Calculated properties

Compound & Space group & Case & Functional & Computed energy of the lowest unoccupied state relative to the highest occupied state [eV] \\
\hline
Ga4BAs4Sb & R3m, no. 160 & neutral Sb on the As site (site 3 of 4), 40-atom cell & HSEsol & 0.000 \\
Ti4AlN3 & P63/mmc, no. 194 & Ni substituting for Ti (6-fold site), 4.17% Ni & HSE06 hybrid DFT & 0.000 \\